Crystal & System & Method & Remark & Result \\
\hline
a free-standing (-111) film of 6 cation layers cut from monoclinic (P21/c) HfO2 & bare, doped with 1 Al for Hf and 1 interstitial H per 44 Å² cell, dopants in the second cation layer & LDA on r²SCAN+rVV10 geometries & not checked against measurements & ΔE$_{sol}$(Al) (corundum + H$_2$O in, monoclinic HfO$_2$ out) 0.724 eV per Al; change in vacuum-level discontinuity on dopant incorporation (surface near the dopants minus remote surface) 0.16 eV \\
gas-phase reaction AlCl2(O2CH) → AlHCl2 + CO2 & - & transition-state theory on CCSD(T)//PBE0-D3(BJ) & not checked against measurements & base-10 logarithm of the high-pressure limiting rate constant (in s⁻¹) at 200 °C -8.0; base-10 logarithm of the high-pressure limiting rate constant (in s⁻¹) at 300 °C -4.2; base-10 logarithm of the high-pressure limiting rate constant (in s⁻¹) at 400 °C -1.5 \\
isolated Cd⁰–Xe⁰ atom pair & lowest-energy electronic solution found, vs. two non-interacting atoms & scalar-relativistic PBE0 & not checked against measurements & potential energy of interaction with the atoms 1.4 Å apart 57.76 eV; potential energy of interaction with the atoms 1.5 Å apart 40.09 eV; potential energy of interaction with the atoms 1.6 Å apart 28.19 eV; potential energy of interaction with the atoms 1.8 Å apart 14.38 eV; potential energy of interaction with the atoms 2 Å apart 7.612 eV; potential energy of interaction with the atoms 2.2 Å apart 4.177 eV \\
unsupported (0001) slab of corundum-type α-Ga$_2$O$_3$ (space group R$\bar{3}$c) containing 6 cation layers & indexed with a = 5.0 Å, b = 5.0 Å, c = 13.4 Å, coverage of 2 H$_2$O per 22 Å² on each surface & LDA on r²SCAN+rVV10 geometries & the same calculation in r2SCAN+rVV10 missed its lab check & surface formation energy (mean of both faces, relative to the crystal and free H2O at 0 K) -0.9 J/m^2; ΔE per adsorbed H$_2$O with respect to the clean film (negative when adsorption is favored) -1.447 eV \\
gas-phase ion-pair dissociation e⁻ + PCl$_3$ → PCl$_2$⁺ + Cl⁻ + e⁻ & - & CCSD(T)//ωB97X-D3(BJ) & not checked against measurements & 0 K thermochemical threshold energy 8.29 eV \\
aqueous cleavage of the Si-O bond of Si-OH at a corner of the cage Si4O6, whose other corners bear H (a cluster model of SiO2) by H3PO4 & associative pathway, 3 additional explicit waters, etchant concentration 1 mol/L & ωB97M-V/SMD//B3LYP-D4 & this method missed its lab check & gas-phase electronic component of the free-energy barrier at 25 °C -118.8 kJ/mol; continuum solvation term of the activation Gibbs energy ΔG‡ at 25 °C 99.8 kJ/mol; ΔZPE‡ at 25 °C 11.0 kJ/mol; thermal enthalpy component of the free energy barrier at 25 °C -2.6 kJ/mol; −TΔS‡ at 25 °C 63.2 kJ/mol \\
gas-phase dissociation InMe2(CH2SiMe3) → InMe(CH2SiMe3) + CH3 & - & PBE0-D3(BJ)//ωB97X-D3(BJ) & not checked against measurements & bond dissociation energy at 0 K 2.59 eV \\
gas-phase reaction [AlH2(OEt)]2 → 2 AlH2(OEt) & - & a collision-limit estimate on ωB97M-V//PBE0-D3(BJ) & not checked against measurements & log₁₀ of the upper-bound high-pressure-limit rate coefficient in s⁻¹ at 200 °C -7.2; log₁₀ of the upper-bound high-pressure-limit rate coefficient in s⁻¹ at 300 °C -2.5; log₁₀ of the upper-bound high-pressure-limit rate coefficient in s⁻¹ at 400 °C 0.9 \\
S substituting for Cu at the metastable form of the coincidence interface of Al-terminated θ-CuAl2(001) with N-terminated WC-type TaN(0001) & energetically preferred site, 1.08 nm² of interface per solute atom, 3:15 surface cells matched at 15°, mismatch strain of 0.1% and -3.7% taken up by TaN & r2SCAN & an idealized interface, with no sites tried inside the TaN; the clean interface may be only metastable; a lower structure may exist & nearest Cu neighbor distance of the S solute 2.24 angstrom; nearest Al neighbor distance of the S solute 2.30 angstrom; Bader charge of the S solute -1.21 e; sulfur solute atomic volume from Voronoi analysis 18.7 Å3 \\
free-standing (010) slab of monoclinic (P21/c) ZrO$_2$ with 6 cation layers & HCl coverage of 1 per 27 Å² on each side & HSE06 on r²SCAN+rVV10 geometries & this method missed its lab check; sensitive to the arrangement of H; the k-mesh can miss a band edge & ionization energy from the bulk VBM averaged over both surfaces 9.09 eV \\
unsupported w-GaN(10$\bar{1}$0) film (P6_3mc, 6 cation layers) & relaxed in-plane lattice parameters, as-cut surface areas, clean surfaces & r²SCAN+rVV10 & not checked against measurements & lower principal in-plane strain from the bulk's lattice (positive if tensile) 0.28 %; higher principal in-plane strain from the bulk's lattice (positive if tensile) 0.69 %; energy gained by relaxing the in-plane lattice 0.8 meV per cation \\
B at the coincidence interface of Mo(001) with TiN(001) & one solute atom per 0.79 nm², matched at 8:9 surface cells, rotated by 45°, TiN strained by -0.7% and -0.7% & RPBE & not checked against measurements; an idealized interface, with no sites tried inside the TiN & E$_{seg}$ at the most stable segregation site, relative to an interstitial site in bulk Mo (negative if bound) -2.62 eV \\
CH$_3$Br surface species on an WSi$_2$(112) slab (tetragonal, Si-terminated) & - & RPBE//rev-vdW-DF2 & the same calculation in rev-vdW-DF2 missed its lab check & E$_{ad}$ (negative = bound) 0.04 eV; formation energy w.r.t. CH$_4$(g) + HBr(g) + H$_2$(g) 0.88 eV \\
wz-GaN:Be,Ti with 4.17% Be and 4.17% Ti as percentages of all cation sites & no applied stress, one SQS realization with cell contents Ga$_{44}$Be$_2$Ti$_2$N$_{48}$ & r2SCAN & not checked against measurements & kt2 (electromechanical coupling) 1.3 % \\
bare tungsten(110) & reaction Zr(NMe2)4 → C8H23N4Zr* + H* (by C-H scission; Zr(NMe2)4 = tetrakis(dimethylamido)zirconium) at a full inhibitor layer of acetic acid (bound by AcOH → C2H3O2* + ½ H2; 7.4 per nm²), cell footprint 1.48 nm² & r²SCAN+rVV10 & not checked against measurements; the inhibitors move aside, over an unknown barrier & transition-state level, with the zero of energy at the separated reactants 1.99 eV; transition-state energy relative to the adsorbed state 2.60 eV; shift of the transition-state energy by the inhibitor, inhibited less uninhibited surface, each at its best site 5.77 eV; reaction energy from the separated reactants to the adsorbed products 0.85 eV \\
N$_2$_ad → 2 N_ad on Mo(110) & - & r²SCAN+rVV10//rev-vdW-DF2 & not checked against measurements & surface reaction energy ΔE, each adsorbate in its own cell -2.10 eV \\
gas-phase ion-pair formation e⁻ + SiH3(SiMe3) → SiH2(SiMe3)⁺ + H⁻ + e⁻ & - & B2GP-PLYP-D3(BJ)//ωB97X-D3(BJ) & not checked against measurements & 0 K thermochemical threshold energy 10.16 eV \\
Al(111) with a terrace F coverage of 0.9 nm⁻² & etch step *AlF2 + *F → AlF3(g) (the Al is an adatom, and takes F from the terrace), simulation cell with a 1.10 nm² cross-section parallel to the surface & RPBE//r²SCAN+rVV10 & not checked against measurements & ΔE$_{rxn}$ (to separated products) 0.11 eV; reaction energy excluding product desorption -0.67 eV; energy change on desorption of the gaseous product 0.78 eV \\
H$_3$PO$_4$-assisted hydrolysis of the Si–N bond in the SiCN cluster model Si(CH$_3$)(OH)$_2$-NHSiH$_3$ in aqueous solution & associative pathway, 3 additional explicit waters, etchant concentration 1 mol/L & r²SCAN-D4/SMD//B3LYP-D4 & this method missed its lab check; the change with temperature is unreliable; ωB97M-V's Si-N barriers are far below those from measured etch rates & log10 k (Eyring, per bond, k in s⁻¹, 80 °C, 1 M etchant) 5.1; log10 k (Eyring, per bond, k in s⁻¹, 160 °C, 1 M etchant) 4.4 \\
SiH$_2$I$_2$(a) → SiH$_2$I(a) + I(a) on Si-terminated t-MoSi$_2$(112) predosed to a coverage of 12.1 O atoms/nm² & 1.24 nm² of surface per periodic cell & r²SCAN+rVV10//rev-vdW-DF2 & the same calculation in rev-vdW-DF2 missed its lab check on clean surfaces' barriers; the layer has a lower arrangement that the search missed; the barrier may be too high, as the path starts above the reactants' lowest state; the surface itself rearranges; the layer rearranges into a higher form than its reference, and a lower one may exist; may include a further rebuilding of the surface & apparent activation barrier, referenced to the gas-phase reactant 2.65 eV \\
polar orthorhombic (Pca21) Hf0.5Zr0.5O2 with La on 3.12% of the cation sites, Y on 3.12% of the cation sites and compensating vacancies on 1.56% of the O sites & stress-free, one quasi-random Hf15Zr15LaYO63 cell & r²SCAN+rVV10 & not checked against measurements & a-axis lattice parameter 5.268 angstrom; b-axis length 5.056 angstrom; c-axis lattice parameter 5.096 angstrom \\
substitutionally doped 2H-MoS$_2$ (P63/mmc, As on S, site fraction 6.25%, N_As = 2.3×10²¹ cm⁻³) & neutral dopants periodically arranged in the layered bulk, cell fixed to the undoped r2SCAN+rVV10 one, spin-orbit interaction omitted & LAK on r²SCAN+rVV10 geometries & the same calculation in HSE06 missed its lab check; the band is ill-defined at some k-points; the mass is rough, as the band is strongly mixed & hole effective mass from the plasma frequency 1.04 m₀; unscreened plasma energy ħω_p 1.75 eV \\
silicon on hafnium's site in a stack of monoclinic HfO$_2$(010) sandwiched between TiN(001) electrodes with 7.5 more oxygen atoms per nm² & in monoclinic HfO$_2$, 3.4 Å from the outermost electrode layer at interface 1, site with 7 O nearest neighbours, areal density 9.4×10¹³ cm⁻² & PBEsol & one site in one model; the defect moves or rebonds away from this site; includes a wider rearrangement of the stack; not checked against measurements & formation energy with electrons exchanged at the electrode Fermi level and atoms exchanged with silicon and hcp hafnium 3.27 eV \\
one cobalt atom on free-standing monolayer 1H-MoSe$_2$ with one molybdenum vacancy & - & r²SCAN+rVV10 & this method missed its lab check & adsorption energy at the most stable site, relative to the isolated atom (positive = bound) 7.60 eV; relative energy of the deepest site (zero: Co atom in its bulk) -2.70 eV; ΔE$_{min}$ (ref. adatom on pristine sheet) -5.60 eV \\